| compound | case | theory | remark | result |
|---|---|---|---|---|
| C2H2(a) → CHC(a) + H(a) on the Ru(10-15) facet | - | harmonic transition-state theory on r2SCAN+rVV10//rev-vdW-DF2 | the same calculation in rev-vdW-DF2 missed its lab check on barriers | log10(kf/s⁻¹) at 200 °C 12.5; log10(kf/s⁻¹) at 300 °C 12.6; log10(kf/s⁻¹) at 400 °C 12.8; base-10 logarithm of the per-site reverse rate constant in s⁻¹ at 300 °C and unit coverages 6.8; log₁₀ of the surface reaction probability per collision from the gas phase at 300 °C 0.0 |
| Mo(110): cyclo[CH2CH2CH2CH2CH2]* → cyclo[CH2CH2CH2CH2CH]* + H* | - | harmonic transition-state theory on RPBE//rev-vdW-DF2 | the reactant is unbound in this method, so this means little | log10(kf/s⁻¹) at 200 °C 3.6; log10(kf/s⁻¹) at 300 °C 5.0; log10(kf/s⁻¹) at 400 °C 6.0 |
| the reaction SiH3OC(CH3)(CHC(CH3)(O))* → SiH2OC(CH3)(CHC(CH3)(O))* + H* on Ir(211) | - | harmonic transition-state theory on rev-vdW-DF2 | this method missed its lab check on barriers; a lower, chelated state may have been missed; it probably has a faster way to split; the saddle is mainly another motion than the bond's breaking | log10(kf/s⁻¹) at 200 °C 10.3; log10(kf/s⁻¹) at 300 °C 10.6; log10(kf/s⁻¹) at 400 °C 10.8 |
| reaction Al(N(CH3)2)(EtCp)* → Al(EtCp)* + N(CH3)2* on Al/Co-terminated CoAl(110) | - | harmonic transition-state theory on r2SCAN+rVV10//rev-vdW-DF2 | the same calculation in rev-vdW-DF2 missed its lab check on barriers; the slab's lower magnetic state isn't used | log10(kf/s⁻¹) at 200 °C 1.5; log10(kf/s⁻¹) at 300 °C 3.6; log10(kf/s⁻¹) at 400 °C 5.0; base-10 logarithm of the per-site reverse rate constant in s⁻¹ at 300 °C and unit coverages 4.9 |
| the reaction CHCHCHCHCC* → CCHCHCHCC* + H* on Mo/N-terminated β-Mo2N(001) | - | harmonic transition-state theory on r2SCAN+rVV10//rev-vdW-DF2 | the same calculation in rev-vdW-DF2 missed its lab check on barriers | log10(kf/s⁻¹) at 200 °C 7.4; log10(kf/s⁻¹) at 300 °C 8.5; log10(kf/s⁻¹) at 400 °C 9.3; base-10 logarithm of the per-site reverse rate constant in s⁻¹ at 300 °C and unit coverages 5.8 |
| fragmentation of surface-bound Rh(cyclo[C(CH2)CHCHCHCH])(chd) into Rh(chd) and cyclo[C(CH2)CHCHCHCH] adsorbates on rhodium (111) | chd: 1,3-cyclohexadiene | harmonic transition-state theory on RPBE//rev-vdW-DF2 | no saddle, as the path falls straight to the products | log10(kf/s⁻¹) at 200 °C 11.0; log10(kf/s⁻¹) at 300 °C 11.3; log10(kf/s⁻¹) at 400 °C 11.6; base-10 logarithm of the per-site reverse rate constant in s⁻¹ at 300 °C and unit coverages 3.1 |
| reaction of adsorbed AlH3I with adsorbed Cu to form adsorbed AlH2I and adsorbed CuH on the Al-terminated (001) surface of θ-phase CuAl2 | - | harmonic transition-state theory on RPBE//rev-vdW-DF2 | the surface itself rearranges | log10(kf/s⁻¹) at 200 °C, per site at unit coverages 11.7; log10(kf/s⁻¹) at 300 °C, per site at unit coverages 12.0; log10(kf/s⁻¹) at 400 °C, per site at unit coverages 12.2 |
| surface decomposition of PH2* to PH* + H* on the Si termination of tetragonal-phase MoSi2(112) | - | harmonic transition-state theory on rev-vdW-DF2 | this method missed its lab check on barriers | log10(kf/s⁻¹) at 200 °C 6.8; log10(kf/s⁻¹) at 300 °C 7.8; log10(kf/s⁻¹) at 400 °C 8.4; base-10 logarithm of the per-site reverse rate constant in s⁻¹ at 300 °C and unit coverages 4.4 |
| CH3CHCHC(CH3)O(ads) → CH3CCHC(CH3)O(ads) + H(ads) on RhAl(110) with mixed Al/Rh termination | - | harmonic transition-state theory on r2SCAN+rVV10//rev-vdW-DF2 | the same calculation in rev-vdW-DF2 missed its lab check on barriers | log10(kf/s⁻¹) at 200 °C 6.5; log10(kf/s⁻¹) at 300 °C 7.7; log10(kf/s⁻¹) at 400 °C 8.6; base-10 logarithm of the per-site reverse rate constant in s⁻¹ at 300 °C and unit coverages 7.6; log₁₀ of the surface reaction probability per collision from the gas phase at 300 °C 0.0 |
| AlH3 + ScI3 → AlH3I + ScI2 reaction with all species adsorbed on Al/Sc-terminated Al3Sc(111) | - | harmonic transition-state theory on optB88-vdW//rev-vdW-DF2 | the same calculation in rev-vdW-DF2 missed its lab check on barriers; the barrier may be too low, as DFT didn't follow the whole path | log10(kf/s⁻¹) at 200 °C, per site at unit coverages -3.0; log10(kf/s⁻¹) at 300 °C, per site at unit coverages -0.4; log10(kf/s⁻¹) at 400 °C, per site at unit coverages 1.5 |
| reaction AlH(CH3)2* + TaBr5* → AlH(CH3)2Br* + TaBr4* on the Al-terminated Al3Ta(110) surface | - | harmonic transition-state theory on optB88-vdW//rev-vdW-DF2 | the same calculation in rev-vdW-DF2 missed its lab check on barriers; further bonds break past the saddle | log10(kf/s⁻¹) at 200 °C, per site at unit coverages 10.2; log10(kf/s⁻¹) at 300 °C, per site at unit coverages 10.6; log10(kf/s⁻¹) at 400 °C, per site at unit coverages 10.9; base-10 logarithm of the per-site reverse rate constant in s⁻¹ at 300 °C and unit coverages 0.4 |
| elementary step CH3NH2* + * → CH3NH* + H* on CoSi2(111) with Si termination | - | harmonic transition-state theory on RPBE//rev-vdW-DF2 | - | log10(kf/s⁻¹) at 200 °C 4.2; log10(kf/s⁻¹) at 300 °C 5.7; log10(kf/s⁻¹) at 400 °C 6.8; base-10 logarithm of the per-site reverse rate constant in s⁻¹ at 300 °C and unit coverages 4.7; log₁₀ of the surface reaction probability per collision from the gas phase at 300 °C -6.5 |
| AlHBr(a) → AlBr(a) + H(a) on the W(110) facet | - | harmonic transition-state theory on rev-vdW-DF2 | this method missed its lab check on barriers | log10(kf/s⁻¹) at 200 °C 10.8; log10(kf/s⁻¹) at 300 °C 11.2; log10(kf/s⁻¹) at 400 °C 11.5; base-10 logarithm of the per-site reverse rate constant in s⁻¹ at 300 °C and unit coverages 9.8 |
| elementary step cyclo[C(CHCH3)CHCHCHCH]_ads → cyclo[C(CHCH3)CCHCHCH]_ads + H_ads at the Si-terminated NiSi2(111) surface | - | harmonic transition-state theory on RPBE//rev-vdW-DF2 | - | log10(kf/s⁻¹) at 200 °C -3.4; log10(kf/s⁻¹) at 300 °C -0.5; log10(kf/s⁻¹) at 400 °C 1.5; base-10 logarithm of the per-site reverse rate constant in s⁻¹ at 300 °C and unit coverages 4.3; log₁₀ of the surface reaction probability per collision from the gas phase at 300 °C -12.3 |
| reaction Al(C2H5)2(EtCp)* → Al(C2H5)2* + (EtCp)* on Al/Ni-terminated NiAl(110) | - | harmonic transition-state theory on rev-vdW-DF2 | this method missed its lab check on barriers; a bond is so stretched that an adsorbate may be little more than its pieces; only an estimate, as no saddle converged | log10(kf/s⁻¹) at 200 °C 9.2; log10(kf/s⁻¹) at 300 °C 9.9; log10(kf/s⁻¹) at 400 °C 10.4 |
| the reaction SiFI3* → SiFI2* + I* on Si-terminated IrSi(011) (axes b < a < c) | - | harmonic transition-state theory on optB88-vdW//rev-vdW-DF2 | the same calculation in rev-vdW-DF2 missed its lab check on barriers; no saddle, as the path falls straight to the products | log10(kf/s⁻¹) at 200 °C 12.5; log10(kf/s⁻¹) at 300 °C 12.5; log10(kf/s⁻¹) at 400 °C 12.4; base-10 logarithm of the per-site reverse rate constant in s⁻¹ at 300 °C and unit coverages -3.2; log₁₀ of the surface reaction probability per collision from the gas phase at 300 °C 0.0 |
| splitting of Si3H8* into SiH3SiH2* and SiH3* on the NbSi2(10-12) surface with silicon as the outermost layer | - | harmonic transition-state theory on optB88-vdW//rev-vdW-DF2 | the same calculation in rev-vdW-DF2 missed its lab check on barriers; it probably has a faster way to split; no saddle was found on the path | log10(kf/s⁻¹) at 200 °C 13.0; log10(kf/s⁻¹) at 300 °C 13.1; log10(kf/s⁻¹) at 400 °C 13.1; base-10 logarithm of the per-site reverse rate constant in s⁻¹ at 300 °C and unit coverages 5.2; log₁₀ of the surface reaction probability per collision from the gas phase at 300 °C 0.0 |
| cleavage of CHNH* into CH* and NH* on PtSi(011) terminated by Si (axis convention b < a < c) | - | harmonic transition-state theory on optB88-vdW//rev-vdW-DF2 | the same calculation in rev-vdW-DF2 missed its lab check on barriers | log10(kf/s⁻¹) at 200 °C -7.5; log10(kf/s⁻¹) at 300 °C -3.9; log10(kf/s⁻¹) at 400 °C -1.4 |
| dissociation of CH3NC* into CH3N* and C* on Si-terminated C49 TiSi2(021) (lattice parameters a < c < b) | - | harmonic transition-state theory on optB88-vdW//rev-vdW-DF2 | the same calculation in rev-vdW-DF2 missed its lab check on barriers | log10(kf/s⁻¹) at 200 °C 5.9; log10(kf/s⁻¹) at 300 °C 7.2; log10(kf/s⁻¹) at 400 °C 8.1; base-10 logarithm of the per-site reverse rate constant in s⁻¹ at 300 °C and unit coverages -4.0 |
| dissociation of adsorbed Ru(OH) into adsorbed RuO and adsorbed H on the Ru/Si-terminated (110) surface of CsCl-type RuSi | - | harmonic transition-state theory on r2SCAN+rVV10//rev-vdW-DF2 | the same calculation in rev-vdW-DF2 missed its lab check on barriers | log10(kf/s⁻¹) at 200 °C -3.2; log10(kf/s⁻¹) at 300 °C -0.5; log10(kf/s⁻¹) at 400 °C 1.3; base-10 logarithm of the per-site reverse rate constant in s⁻¹ at 300 °C and unit coverages 4.6 |
| CH2C(O)CHNCH2O(a) → CH2NCHC(CH2)O(a) + O(a) on the Cu(111) facet | - | harmonic transition-state theory on r2SCAN+rVV10//rev-vdW-DF2 | the same calculation in rev-vdW-DF2 missed its lab check on barriers | log10(kf/s⁻¹) at 200 °C 4.8; log10(kf/s⁻¹) at 300 °C 6.1; log10(kf/s⁻¹) at 400 °C 7.1; base-10 logarithm of the per-site reverse rate constant in s⁻¹ at 300 °C and unit coverages 9.4 |
| the reaction Al(CH3CH(CH2)CH3)(Cp)* → Al(CH3CH(CH2)CH3)* + (Cp)* on Al-terminated Al3Ti(110) | - | harmonic transition-state theory on RPBE//rev-vdW-DF2 | the saddle has no imaginary mode on a rigid slab | log10(kf/s⁻¹) at 200 °C 10.3; log10(kf/s⁻¹) at 300 °C 10.7; log10(kf/s⁻¹) at 400 °C 11.0; base-10 logarithm of the per-site reverse rate constant in s⁻¹ at 300 °C and unit coverages 7.4 |
| the reaction SiCH3* + H* → CH4* + Si* on Co(0001) | - | harmonic transition-state theory on rev-vdW-DF2 | this method missed its lab check on barriers | log10(kf/s⁻¹) at 200 °C, per site at unit coverages -9.9; log10(kf/s⁻¹) at 300 °C, per site at unit coverages -5.9; log10(kf/s⁻¹) at 400 °C, per site at unit coverages -3.0; base-10 logarithm of the per-site reverse rate constant in s⁻¹ at 300 °C and unit coverages -1.0 |
| elementary step cyclo[C(CH2)CCHCHCH]* → cyclo[C(CH2)CCCHCH]* + H* on ScSi(010) (Sc/Si termination, lattice parameters c < a < b) | - | harmonic transition-state theory on optB88-vdW//rev-vdW-DF2 | the same calculation in rev-vdW-DF2 missed its lab check on barriers | log10(kf/s⁻¹) at 200 °C -1.6; log10(kf/s⁻¹) at 300 °C 1.0; log10(kf/s⁻¹) at 400 °C 2.8; base-10 logarithm of the per-site reverse rate constant in s⁻¹ at 300 °C and unit coverages 1.7 |